First-principles data

We ran r2SCAN with HSE06's shift on non-crystalline Si0.58Al0.28Zr0.14O1.671N0.126 (remark: a learned potential made the glass) and found that its computed optical gap E_opt from Tauc extrapolation is 5.41 eV and its refractive index at a wavelength of 633 nm is 1.665.
When amorphous Hf70Ba30 oxide is calculated with r2SCAN with HSE06's shift (remark: a learned potential made the glass), the computed optical gap E_opt from Tauc extrapolation is 5.39 eV and the refractive index at a wavelength of 633 nm is 1.956.
When non-crystalline (Nb2O5)0.538(GeO2)0.262(TiO2)0.2 is calculated with r2SCAN with HSE06's shift (remark: a learned potential made the glass), the computed optical gap E_opt from Tauc extrapolation is 4.24 eV and the refractive index at a wavelength of 633 nm is 2.091.
We ran r2SCAN with HSE06's shift on non-crystalline Ga22Ge25Te53 (remark: a learned potential made the glass; this method failed a lab check: Tauc gap, between like materials) and found that its computed optical gap E_opt from Tauc extrapolation is 0.774 eV.
We ran r2SCAN with HSE06's shift on non-crystalline Ge8Sb19Te18S55 (remark: a learned potential made the glass; this method failed a lab check: Tauc gap, between like materials) and found that its computed optical gap E_opt from Tauc extrapolation is 1.36 eV.
We ran r2SCAN with HSE06's shift on non-crystalline (HfO2)0.571(SiO2)0.254(Al2O3)0.058(TiO2)0.116 (remark: a learned potential made the glass) and found that its computed optical gap E_opt from Tauc extrapolation is 4.27 eV and its refractive index at a wavelength of 633 nm is 1.922.
When amorphous As32Ge24Te44 is calculated with r2SCAN with HSE06's shift (remark: a learned potential made the glass; this method failed a lab check: Tauc gap, between like materials), the computed optical gap E_opt from Tauc extrapolation is 0.642 eV.
We ran r2SCAN with HSE06's shift on non-crystalline (Al2O3)0.391(ZrO2)0.496(La2O3)0.113 (remark: a learned potential made the glass) and found that its computed optical gap E_opt from Tauc extrapolation is 5.37 eV and its refractive index at a wavelength of 633 nm is 1.928.
When non-crystalline (Ta2O5)0.361(TiO2)0.639 is calculated with r2SCAN with HSE06's shift (remark: a learned potential made the glass), the computed optical gap E_opt from Tauc extrapolation is 4.27 eV and the refractive index at a wavelength of 633 nm is 2.223.
We ran r2SCAN with HSE06's shift on amorphous As50Sb14Se36 (remark: a learned potential made the glass; this method failed a lab check: Tauc gap, between like materials) and found that its computed optical gap E_opt from Tauc extrapolation is 1.10 eV.
We ran r2SCAN with HSE06's shift on non-crystalline (In2O3)0.399(SnO2)0.364(WO3)0.238 (remark: a learned potential made the glass) and found that its computed optical gap E_opt from Tauc extrapolation is 3.13 eV and its refractive index at a wavelength of 633 nm is 2.097.
We ran r2SCAN with HSE06's shift on non-crystalline (SnO2)0.69(ZnO)0.31 (remark: a learned potential made the glass) and found that its computed optical gap E_opt from Tauc extrapolation is 2.25 eV and its refractive index at a wavelength of 633 nm is 2.065.